First-principles data

| Compound | Symmetry | Theory | Average volume per atom [Å³ per atom] |
|---|---|---|---|
| rhombohedral Ba2HgGa2O6 | R-3m, no. 166 | PBE+D3 | 17.8 |